Calculated properties

formula  system  functional  remark  Si 2p3/2 binding energy (referenced to the vacuum level of the adsorbate-free surface, calibrated to one measured line) [eV]  EB(Si 2p3/2) − EB(substrate Si 2p3/2) [eV]
(2×1)-reconstructed Si(100) surface with each dimer atom capped by one Cl  surface Si atom (bonded to 3 Si, and to C of the adsorbate; 1.9 Å below the adsorbate-free surface's top heavy atom) beside reacted GaMe3 (split into C2H6ClGa (with Cl from the slab, with no bond to the surface) and CH3 (on Si)), adsorbed at an areal density of 0.85/nm²  HSE06 ΔSCF on r2SCAN+rVV10 geometries  its lab check passed, but had no case like this; other products may be lower  105.24  0.17
dried amorphous SiO2 surface with strained, exposed Si and a free OH density of 1.4 nm⁻²  surface Si atom (bonded to 4 O, and to N of the adsorbate; 1.4 Å below the adsorbate-free surface's top heavy atom) beside intact adsorbed SiMe2(NMe2)2, adsorbed at an areal density of 0.69/nm²  PBEsol ΔSCF on r2SCAN+rVV10 geometries  its lab check passed, but had no case like this; one small patch, and a learned potential made the glass; the surface is metastable, as it has a lower form  108.82  0.25